Calculated properties

PBE+D3(BJ) run on InBiSb2Te6, ultrathin sheet, biaxial in-plane strain ε = -1.2% (remark: doubtful) finished: electron affinity = 4.5 eV